Calculations on TiSc<sub>2</sub>Si (space group I-4) with DFT-r2SCAN yield a computed band gap of 0.00 eV. Calculations on Zr<sub>2</sub>Y<sub>2</sub>O<sub>2</sub>N<sub>2</sub>I<sub>3</sub>F (space group C2/m) with diffusion Monte Carlo on cohesion (with LDA's fixed nodes, against r²SCAN+rVV10) yield a correction by diffusion Monte Carlo to the cohesive energy of -0.04 eV per atom. With r²SCAN+rVV10, we obtain for ZnNiAsBr (space group Pmmn) a volume of 21.2 Å³ per atom. Calculations on Rh<sub>4</sub>Fe<sub>3</sub>MnO<sub>12</sub> (space group P-6m2) with r²SCAN+U yield a gain of the lowest order found, collinear or not, over the try's own of 19.6 meV per magnetic atom, a gain of a non-collinear order with the crystal held of 20.9 meV per magnetic atom, an angle between the nearest spins that lie on no one line of 120 °, a gain of a non-collinear order over the lowest collinear one of 18.6 meV per magnetic atom, a gain of a non-coplanar order over the lowest flat or collinear one of 0.0 meV per magnetic atom and a lead of the lowest order, collinear or not, over parallel spins of 218 meV per magnetic atom.